First-principles data

crystal	space group	functional	result
SrCuAuP (strontium copper gold phosphide)	P4/nmm, no. 129	r²SCAN	quadrupole coupling size (Cu) 8.01 MHz; highest NQR line (Cu) 4.01 MHz; field gradient Vzz (P) -1.26 ×10²¹ V/m²; field gradient's asymmetry (P) 0.00
intermetallic SrCa2LaCu	P4/mmm, no. 123	r²SCAN	quadrupole coupling size (Ca) 4.28 MHz; highest NQR line (Ca) 0.917 MHz; field gradient Vzz (La) -4.02 ×10²¹ V/m²; field gradient's asymmetry (La) 0.00; quadrupole coupling size (La) 20.0 MHz; highest NQR line (La) 4.29 MHz
In3Sb	P63/mmc	r2SCAN+rVV10	quadrupole coupling size (Sb) 87.0 MHz; highest NQR line (Sb) 26.1 MHz
intermetallic Ba3Pt4In2Ga2	P-3m1, no. 164	r²SCAN	quadrupole coupling size (Ga) 54.1 MHz; highest NQR line (Ga) 27.1 MHz
Pt2HfGe (platinum hafnium germanide)	Cmcm, no. 63	r²SCAN	quadrupole coupling size (Ge) 1.11 MHz; highest NQR line (Ge) 0.182 MHz
BaNi2In8O15 (barium nickel indium oxide)	Cmc2_1, no. 36	r2SCAN+U	quadrupole coupling size (Ni) 5.46 MHz; highest NQR line (Ni) 3.01 MHz
intermetallic CaCoIn4	Cmcm, no. 63	r²SCAN	quadrupole coupling size (Co) 49.8 MHz; highest NQR line (Co) 9.70 MHz
Sr2ReO3N	Cmcm, no. 63	r²SCAN	quadrupole coupling size (Re) 901 MHz; highest NQR line (Re) 262 MHz; field gradient Vzz (N) -3.13 ×10²¹ V/m²; field gradient's asymmetry (N) 0.95; quadrupole coupling size (N) 1.55 MHz; highest NQR line (N) 1.53 MHz
C12H12N2OS	P2_1, no. 4	r2SCAN+rVV10	quadrupole coupling size (S) 35.3 MHz; highest NQR line (S) 18.6 MHz
K2MgU3O11 (potassium magnesium uranium oxide)	R-3c, no. 167	r²SCAN	quadrupole coupling size (Mg) 1.62 MHz; highest NQR line (Mg) 0.486 MHz; field gradient Vzz (U) -59.0 ×10²¹ V/m²; field gradient's asymmetry (U) 0.73
LaNiPtSb2 (lanthanum nickel platinum antimonide)	P4/nmm, no. 129	r²SCAN	quadrupole coupling size (Ni) 0.800 MHz; highest NQR line (Ni) 0.400 MHz
SrCo(PO4)2	C2/m, no. 12	r2SCAN+U	quadrupole coupling size (Co) 112 MHz; highest NQR line (Co) 23.8 MHz; field gradient Vzz (P) -2.43 ×10²¹ V/m²; field gradient's asymmetry (P) 0.34
Ba3Mo2O6N2	R-3m, no. 166	r²SCAN	quadrupole coupling size (O) 2.61 MHz; highest NQR line (O) 0.783 MHz; field gradient Vzz (N) -3.09 ×10²¹ V/m²; field gradient's asymmetry (N) 0.00; quadrupole coupling size (N) 1.53 MHz; highest NQR line (N) 1.14 MHz
BaGa4Ge3 (barium gallium germanide)	P4/mmm, no. 123	r²SCAN	quadrupole coupling size (Ga) 27.4 MHz; highest NQR line (Ga) 13.9 MHz
MgZr2O5 (magnesium zirconium oxide)	Cmcm, no. 63	r²SCAN	quadrupole coupling size (Zr) 17.8 MHz; highest NQR line (Zr) 4.99 MHz
intermetallic Y16Mg3Ir4Al	R3m, no. 160	r²SCAN	quadrupole coupling size (Al) 0.830 MHz; highest NQR line (Al) 0.249 MHz